Computed values

r2SCAN (VASP, free layers: 2, k points: 12, layers: 4, spin orbit: False) gives O on Ir–Co–Ir(111) under -3.8% strain a ΔE_ads(O, θ = 1/4 ML) of -3.21 eV, a differential O adsorption energy from 1/4 to 1/2 ML of -0.633 eV, a work function shift at 1/4 ML coverage of 0.09 eV and a ν(O–surface) at 1/4 ML coverage of 572 cm^-1.